First-principles data

| Formula | Case | Functional | Remark | Result |
|---|---|---|---|---|
| dissociation of adsorbed Al(CH3) into adsorbed Al and CH3 on the Rh(111) surface | - | rev-vdW-DF2 | - | length of the breaking Al-C bond in the transition state 2.65 Å; magnitude of the imaginary vibrational wavenumber at the saddle point, slab kept rigid 134 cm^-1; Bader charge on the adsorbate in the transition state (net) 1.04 e; E_ZPE(TS) − E_ZPE(IS) -0.03 eV |
| the reaction Al(C2H5)F* → AlF* + C2H5* on Al/Rh-terminated RhAl(110) | - | rev-vdW-DF2 | - | length of the breaking Al-C bond in the transition state 2.56 Å; magnitude of the imaginary vibrational wavenumber at the saddle point, slab kept rigid 149 cm^-1; Bader charge on the adsorbate in the transition state (net) 0.33 e; E_ZPE(TS) − E_ZPE(IS) -0.05 eV |
| reaction Al(N(CH3)2)2(EtCp)* → Al(N(CH3)2)2* + (EtCp)* on Al/Ir-terminated IrAl(110) | - | rev-vdW-DF2 | - | length of the breaking Al-C bond in the transition state 3.07 Å; magnitude of the imaginary vibrational wavenumber at the saddle point, slab kept rigid 133 cm^-1; Bader charge on the adsorbate in the transition state (net) 0.17 e; E_ZPE(TS) − E_ZPE(IS) -0.06 eV |
| reaction Al(MeCp)* → Al* + (MeCp)* on Al/Sc-terminated Al3Sc(111) | - | rev-vdW-DF2 | DFT didn't follow the whole path | length of the breaking Al-C bond in the transition state 2.29 Å; magnitude of the imaginary vibrational wavenumber at the saddle point, slab kept rigid 69 cm^-1; E_ZPE(TS) − E_ZPE(IS) -0.04 eV |
| the reaction Al(CH3)I2* → AlI2* + CH3* on Mo(111) | - | rev-vdW-DF2 | - | length of the breaking Al-C bond in the transition state 2.77 Å; magnitude of the imaginary vibrational wavenumber at the saddle point, slab kept rigid 40 cm^-1; Bader charge on the adsorbate in the transition state (net) -0.55 e; E_ZPE(TS) − E_ZPE(IS) -0.04 eV |
| Al(CH3)3* → Al(CH3)2* + CH3* on the Al-terminated γ-TiAl (110) surface | - | rev-vdW-DF2 | - | length of the breaking Al-C bond in the transition state 2.45 Å; magnitude of the imaginary vibrational wavenumber at the saddle point, slab kept rigid 5 cm^-1; Bader charge on the adsorbate in the transition state (net) -1.10 e; E_ZPE(TS) − E_ZPE(IS) 0.01 eV |
| the reaction Al(C2H5)Cl* → AlCl* + C2H5* on Al-terminated Al3Ti(110) | - | rev-vdW-DF2 | - | length of the breaking Al-C bond in the transition state 2.59 Å; magnitude of the imaginary vibrational wavenumber at the saddle point, slab kept rigid 65 cm^-1; Bader charge on the adsorbate in the transition state (net) -0.86 e; E_ZPE(TS) − E_ZPE(IS) -0.02 eV |
| the reaction Al(CH3)2Cl* → Al(CH3)Cl* + CH3* on Al-terminated θ-CuAl2(001) precovered with 15.7 Al per nm² | 1.46 nm² cell | rev-vdW-DF2 | - | length of the breaking Al-C bond in the transition state 2.68 Å; magnitude of the imaginary vibrational wavenumber at the saddle point, slab kept rigid 80 cm^-1; Bader charge on the adsorbate in the transition state (net) -1.17 e; E_ZPE(TS) − E_ZPE(IS) -0.02 eV |
| reaction Al(C2H5)(Cp)* → Al(Cp)* + C2H5* on Al-terminated RuAl(100) | - | rev-vdW-DF2 | - | length of the breaking Al-C bond in the transition state 2.40 Å; magnitude of the imaginary vibrational wavenumber at the saddle point, slab kept rigid 77 cm^-1; Bader charge on the adsorbate in the transition state (net) -0.87 e; E_ZPE(TS) − E_ZPE(IS) 0.01 eV |
| AlH(CH3)I* dissociation to AlHI* + CH3* on Al3Ta(110)-Al | - | rev-vdW-DF2 | the saddle has no imaginary mode on a rigid slab | length of the breaking Al-C bond in the transition state 3.49 Å; Bader charge on the adsorbate in the transition state (net) -1.31 e; E_ZPE(TS) − E_ZPE(IS) -0.04 eV |
| reaction Al(C2H5)2(EtCp)* → Al(C2H5)(EtCp)* + C2H5* on Al/Ni-terminated NiAl(110) | - | rev-vdW-DF2 | the path may not begin at the reactant's pose | length of the breaking Al-C bond in the transition state 2.59 Å; magnitude of the imaginary vibrational wavenumber at the saddle point, slab kept rigid 54 cm^-1; Bader charge on the adsorbate in the transition state (net) -0.18 e; E_ZPE(TS) − E_ZPE(IS) 0.02 eV |
| reaction Al(EtCp)(CH3)* → Al(EtCp)* + CH3* on Al/Co-terminated CoAl(110) | - | rev-vdW-DF2 | a much lower path may exist | length of the breaking Al-C bond in the transition state 2.53 Å; magnitude of the imaginary vibrational wavenumber at the saddle point, slab kept rigid 186 cm^-1; Bader charge on the adsorbate in the transition state (net) -0.49 e; E_ZPE(TS) − E_ZPE(IS) -0.01 eV |